[HSE06 on r2SCAN+rVV10 geometries] polar orthorhombic (Pca21) ZrO2 with Y on 6.25% of the cation sites and compensating vacancies on 1.56% of the O sites, (001) film at +3% biaxial strain, one quasi-random Zr30Y2O63 cell, lowest unconstrained path found for polarization reversal in 32 formula units: calculated band-gap energy (at the transition state) = 4.98 eV
[PBEsol] anatase polymorph of TiO₂, (001) film clamped to the lattice of LaNiO3, space group I41/amd (remark: not checked against measurements): calculated band-gap energy = 2.08 eV
[HSE06 on r2SCAN+rVV10 geometries] monoclinic (P21/c) ZrO2 with B on 12.5% of the cation sites and compensating vacancies on 3.12% of the O sites, stress-free, one quasi-random Zr28B4O62 cell (remark: not checked against measurements): calculated band-gap energy (counting any defect levels) = 5.30 eV
[HSE06 on r2SCAN+rVV10 geometries] hexagonal wurtzite GaN with a cation-site Mg fraction of 8.33% and an anion-site O fraction of 8.33%, stress-free, one quasi-random Ga44Mg4N44O4 cell, uniform polarization reversal through the layered hexagonal structure: calculated band-gap energy (at the transition state) = 2.76 eV